Simulation summary

formula & theory & remark & result \\
\hline
the gas-phase reaction HfCl3(OiPr) → HfCl3(OH) + propene & PBE0-D3(BJ) & not checked against measurements & one-step enthalpy of the transition state relative to the reactants at 298 K 231.4 kJ mol⁻¹; single-step entropy of activation, ΔS‡, at 298 K and 1 bar 3 J/(mol K) \\
the gas-phase oxidative addition Ir(CH2CHCH2)(CO)3 + HCl → IrH(CH2CHCH2)Cl(CO)3 & PBE0-D3(BJ)//ωB97X-D3(BJ) & the same calculation in ωB97M-V missed its lab check on activation energies & enthalpy of the singlet transition state relative to the separated reactants at 298 K 95.0 kJ mol⁻¹ \\
gas-phase silylation reaction Al(N(CH3)2)3 + SiH4 → Al(N(CH3)2)2(SiH3) + HN(CH3)2 & r2SCAN-D4//ωB97X-D3(BJ) & not checked against measurements & enthalpy of the singlet transition state relative to the separated reactants at 298 K 81.8 kJ mol⁻¹ \\
gas-phase reaction SiH3(NEtMe) → SiH4 + MeN=CHMe & r2SCAN-D4//PBE0-D3(BJ) & not checked against measurements & one-step enthalpy of the transition state relative to the reactants at 298 K 277.2 kJ mol⁻¹ \\